Calculated properties

[DFT-HSE06] orthorhombic Ba2CuNiGe6 in Amm2: E_f = -0.40 eV/atom
[DFT-PBEsol] monoclinic B3AlN2As2 in Cm: E_f = -0.24 eV/atom
[DFT (LDA)] monoclinic NiGe3Se2Te2 in Cm (remark: doubtful: it includes the strain energy of another functional's geometry): E_f = -0.11 eV/atom
[MS-PBEl] monoclinic Ag2Ga2TeS3 in C2 (remark: doubtful: it includes the strain energy of another functional's geometry): E_f = -0.38 eV/atom
[DFT-HSE06] orthorhombic Hf3TaPd2Sb6 in Fmm2: E_f = -0.51 eV/atom
[DFT (LDA)] tetragonal MnGaAl2 in I4/mmm: E_f = -0.16 eV/atom
[OFR2] hexagonal ScHf5 in P-62m: E_f = -0.01 eV/atom
[AM05] rhombohedral LaAlF6 in R-3: E_f = -3.97 eV/atom
[SCAN] trigonal BaCa2Bi2 in P-3m1 (remark: doubtful: it includes the strain energy of another functional's geometry): E_f = -1.05 eV/atom
[r2SCAN+D3(BJ)-ATM] tetragonal Pd5SnSe2 in I4/mmm: E_f = -0.43 eV/atom
[AM05] orthorhombic Ti3TaNb2Mn3Ru3 in Cmm2 (remark: doubtful: it includes the strain energy of another functional's geometry): E_f = -0.43 eV/atom
[PET-MAD-S 1.6 (machine-learned potential)] tetragonal Sc6AgAuIn4 in I4/mmm: E_f = -0.54 eV/atom
[TM] cubic CaYIr4 in F-43m: E_f = -0.55 eV/atom
[DFT-PBEsol] tetragonal ScRhPtIn in I-4m2: E_f = -0.89 eV/atom
[AM05] tetragonal RbLaF4 in P4/mmm: E_f = -3.67 eV/atom
[OFR2] tetragonal Ca2InSn in P4/mmm: E_f = -0.59 eV/atom
[SG4] hexagonal Sc2GeTe in P63/mmc: E_f = -1.09 eV/atom
[MS-PBEl] orthorhombic AgGa2Al5 in Fmmm (remark: doubtful: it includes the strain energy of another functional's geometry): E_f = -0.01 eV/atom
[DFT-PBEsol] rhombohedral Na6B2AsP3 in R3: E_f = -0.28 eV/atom
[WC] Cu2YGaS4 in I-4: E_f = -0.93 eV/atom
[DFT-HSE06] orthorhombic ZrPdIn in Cmcm (remark: doubtful: it includes the strain energy of another functional's geometry): E_f = -0.69 eV/atom
[rSCAN] cubic Pb7Si in P-43m: E_f = 0.26 eV/atom
[PET-OMat-S (machine-learned potential)] monoclinic IrAgCu2 in P2/m: E_f = 0.22 eV/atom
[MACE-MPA-0 (machine-learned potential)] hexagonal LaAuSi in P63/mmc: E_f = -0.86 eV/atom